Simulation summary

Compound & System & Functional & Remark & Log10 of the prefactor of the reaction from the adsorbed state in s⁻¹ (250 °C) & Log10 of the rate constant of the reaction from the adsorbed state in s⁻¹ (250 °C) \\
\hline
clean (110) surface of tungsten & reaction [C2H3O2]* + HfCpCl3 → Cl* + [C2H3O2]Hf(C5H5)Cl2* (HfCpCl3 = trichloro(cyclopentadienyl)hafnium) at a full inhibitor layer of acetic acid (bound by AcOH → C2H3O2* + ½ H2; 7.4 per nm²), 1.48 nm² cell, gas at 10 Pa & transition-state theory on r²SCAN+rVV10 & not checked against measurements; from a constrained structure, not a true saddle; with estimated vibrations & 12.2 & -31.2 \\